First-principles data

compound, method, remark, result
single Pd adatom on a pseudomorphic monolayer Pd film on Cu(111), RPBE, "not checked against measurements; the adatom is metastable, as it's lower once it enters or rearranges the surface; the added element's arrangement is assumed", "E_d (hopping, easiest direction) 0.056 eV"
single Mo adatom on the W_0.75Ni_0.25 top layer of W(110), RPBE, not checked against measurements; the added element's arrangement is assumed, "E_d (hopping, easiest direction) 1.083 eV; exchange diffusion barrier with a surface atom 1.328 eV"
isolated Co adatom on a pseudomorphic Ru monolayer on Ta(110), RPBE, not checked against measurements; it's partly embedded in the top layer; functionals disagree on its spin; the clean slab's structure differs between functionals; the added element's arrangement is assumed, "E_d (hopping, easiest direction) 0.515 eV"
Au adatom on Ru(0001), r2SCAN+rVV10, this method missed its lab check on barriers; the program warned about an electronic state, "E_d (hopping, easiest direction) 0.111 eV"